Crystal & Symmetry & Case & Theory & Result \\
\hline
C15b MgNi4Y & - & uniaxial strain ∥ [110]: +2% & HSE & computed bandgap energy 0.00 eV \\
monoclinic GaGdRh & C2/m & - & r²SCAN & electronic DOS in a window of about ±0.2 eV centered on the Fermi energy 0.474 states/eV per atom; spin polarization near E_F -5.41 %; largest local spin magnetic moment μ_spin 6.823 μ_B \\
cubic Tl6Zr & Fm-3m & cell parameters taken from ZrIn6 & r²SCAN & nearest-neighbor distance averaged over all atoms 3.149 Å; average nearest-neighbor distance at the 10-coordinate Tl site 3.149 Å \\
rhombohedral Lu6MoO12 & - & - & PET-OMAD-S (machine-learned potential) & second-order elastic constant C44 53.41 GPa; Poisson's ratio (Hill) 0.312; polycrystalline P-wave velocity 4.422 km/s; polycrystalline transverse sound velocity 2.313 km/s; elastic-constant Debye temperature T_D 329.0 K \\
cubic Cs3HO4S & P-43m & uniaxial strain ∥ [111]: +2% & HSE & computed smallest direct gap 4.062 eV; hole effective mass (harmonic mean over directions) 0.575 mₑ; E(ε) − E(0) 0.598 meV/atom; uniaxial tensile stress (negative in compression) 0.494 GPa \\
hexagonal Al3Ti4 & P6/mmm & uniaxial strain ∥ [11-20]: -1% & GGA-PBEsol & atomic volume 15.8 Å³/atom \\
PbSiGe2 & Pmm2 & +1.5% biaxial strain in the (001) plane, other dimensions held & r²SCAN & nearest-neighbor distance averaged over all atoms 2.542 Å; min. Si–1NN distance 2.485 Å; d_max from Si to its first coordination shell 2.673 Å \\
orthorhombic ordered Zr0.5Ti0.5TaNb2Ge2 & Pmm2 & - & MACE-MPA-0 (machine-learned potential) & atomic volume 17.6 Å³/atom \\